DFT results

1. short-circuited Mo(110)/wurtzite Al0.67Sc0.33N(0001)/Mo(110) capacitor, 8 cation planes thick, ordered alloy with zigzag chains of the rarer cation, bcc Mo strained to fit the film, single domain, with Ti in place of the metal of the electrode's first plane at its top interface, polarized toward the top interface, at the interface that the polarization points away from: r²SCAN+rVV10 (remark: not checked against measurements; an interface reacted) N(film)–Mo(electrode) contacts per unit interface area 19.3 per nm², minimum N(film)–Mo(electrode) interatomic distance d_min 2.07 Å, mean separation of film N and electrode Mo atoms in contact across the interface 2.33 Å, Al(film)–Mo(electrode) contacts per unit interface area 14.5 per nm², minimum Al(film)–Mo(electrode) interatomic distance d_min 2.66 Å, mean separation of film Al and electrode Mo atoms in contact across the interface 2.95 Å